Crystal, Symmetry, Functional, Lowest optical phonon at the zone centre (negative if imaginary) [cm⁻¹]
MoCdInF6, P312, PET-OMat-S (machine-learned potential), 58.21